DFT results

[r²SCAN] SrMoWS₆ in C2/c, monoclinic (remark: doubtful): direction-averaged hole mass mh (harmonic mean) = 0.639 m_0